Computed values

Formula  Space group  System  Theory  Remark  Result
Ge(100)-(2×1), with one Br on each dimer atom  -  etch step (*Ge)GeBr3 + HBr(g) → *GeH + GeBr4(g) (HBr breaking the last Ge-Ge back bond; once the site has reacted with 2 Br2), 1.28 nm² cell  r2SCAN+rVV10  includes the strain of a crowded layer; its k-points omit Γ, so the gap may be too wide; may include the relief of strain in an etched pit; other bonds change too  highest occupied level of the slab (after the step, with any gaseous product gone, relative to vacuum) -6.10 eV; lowest unoccupied level of the slab (after the step, with any gaseous product gone, relative to vacuum) -4.71 eV
H2(ads) on Mo3Si(110) with Si termination and a precoverage of 8.9 Si/nm²  -  1.35 nm² cell  r2SCAN+rVV10//rev-vdW-DF2  the same calculation in rev-vdW-DF2 missed its lab check on clean surfaces  adsorption energy (negative if bound) -0.06 eV
wurtzite AlN  P63mc  Mg on Al's site next to Mg on Al's site, charge -1, spin 1/2, about Cs symmetry, nucleus: Al with 4 N at 1.86 to 1.89 Å, 1.86 Å from the atom with the most spin, mean of 2 alike  PBEsol on HSE06 geometries  -  quadrupole coupling eQVzz/h of ²⁷Al 2.97 MHz; net spin on the atom (in its Voronoi cell) 0.000 electrons
an O vacancy near the interface of SiO2 on 4H-SiC(1-100)  -  0.4 Å into the amorphous SiO2 from interface 1, at a site bonded to 2 Si, Fermi level at the VBM of 4H-SiC, against O2 molecules  DFT-HSE06  one site in one model; its rebonding leaves an atom further out short of a bond; involves a charge that breaks a bond of the interface's own; not checked against measurements  formation energy (charge -1) 8.02 eV; formation energy (charge -2) 11.26 eV
HI adsorbate on a bare m-HfO2(-111) slab  -  coverage 0.76 per nm², reacted: split into I (on Hf) and H (on O), 1 I-H bond opened  HSE06-D3//r2SCAN+rVV10  not checked against measurements; other products may be lower  reactive adsorption energy from the gas (negative if exothermic) -2.45 eV
vanadium on W's site in free-standing monolayer WSi2N4  -  -  DFT-HSE06  a hybrid suits the metal reservoir poorly; not checked against measurements  formation energy when neutral (from bcc V and bcc W) -0.16 eV
the reactant complex of the gas-phase protolysis PtF6 + H2O2 → Pt(OOH)F5 + HF  -  triplet  r2SCAN-D4//ωB97X-D3(BJ)  not checked against measurements; strong spin-orbit coupling is left out  enthalpy at 298 K relative to the separated reactants -180.4 kJ/mol
clean GaN(10-10)  -  ordered monolayer of the carboxylic acid C3H6O2 (R-COOH → RCOO* + H*, R = ethyl, H* on a surface anion), 4.06 molecules per nm², 2 per cell  rev-vdW-DF2  this kind of calculation missed its lab check; such changes were mostly too negative  change in work function on coating (the step in the vacuum level, with no band bending) -0.95 eV
the reaction Ir(MeCp)(chd)* → Ir(chd)* + (MeCp)* on Ir(211) precovered with 5.5 H per nm²  -  1.82 nm² cell, chd: 1,3-cyclohexadiene  harmonic transition-state theory on rev-vdW-DF2  this method missed its lab check on clean surfaces' barriers; an adsorbate's ring lies on the surface, and has nearly left its metal; may be too fast, as any rise to the separated fragments isn't counted  log10 of the forward rate constant in s⁻¹ (200 °C) 12.0; log10 of the forward rate constant in s⁻¹ (300 °C) 12.3; log10 of the forward rate constant in s⁻¹ (400 °C) 12.5
short-circuited metal-ferroelectric-metal stack of orthorhombic Pca2_1 Hf0.5Zr0.5O2(001) with NiO2-terminated LaNiO3(001) on both sides  -  8 cation planes thick, ordered alloy, cubic perovskite LaNiO3 strained to fit the film, abrupt single-domain model, polarization counted from cubic fluorite  r2SCAN+rVV10  this method missed its lab check; the electrode is strained by up to 6.2%; an electrode reconstructed; a band edge is near the Fermi level in r2SCAN+rVV10, so carriers may spill into the film; includes any change in the interface's bonding  change in the electron barrier on polarization switching (pointing away from the electrode minus toward it) 0.18 eV; effective screening length 0.015 Å
a-InGaZnO4 at a low density of 5.24 g/cm³  -  Ga atom (bonded to 4 O; 3.56 Å from the defect) at an O vacancy with one H 2.4 Å away (charge -1; as H on metal; the missing O was bonded to 1 Ga and 2 Zn; the metals nearest to the vacant site are Zn at 1.5 Å, Ga at 1.6 Å, Zn at 1.6 Å, Zn at 3.5 Å and Ga at 3.6 Å)  DFT-r2SCAN  not checked against measurements; a learned potential made the glass; metals trap two of the electrons, and in HSE06 such forms are almost never as stable as charge +1; without the cell's charged background, about 0.2 eV higher per unit of positive charge; with the core hole its sign may differ  initial-state Ga 1s binding-energy shift (relative to its element's mean in the defect-free film) -0.23 eV; initial-state Ga 1s binding-energy shift (relative to the same atom without the defect) -0.06 eV
rearranged form of amorphous Si3N4 with F and NH  -  one impact of a neutral 35 eV Ar atom, incident along the normal, aimed at a point 0.1 Å from the highest Si atom, on a line that passes 0.69 Å from F 0.6 Å above the top and 0.10 Å from Si 0.8 Å below the top, slab at 0 K, depths below the host's highest atom, negative above it  r2SCAN molecular dynamics  the total energy wasn't well conserved; one trajectory, not a mean; a learned potential made the glass  gain in potential energy (at 1 fs) -0.01 eV; gain in potential energy (at 6 fs) 0.14 eV; gain in potential energy (at 11 fs) 1.88 eV; gain in potential energy (at 16.5 fs) 9.49 eV; gain in potential energy (at 17.7 fs) 10.57 eV; gain in potential energy (at 23.9 fs) 5.56 eV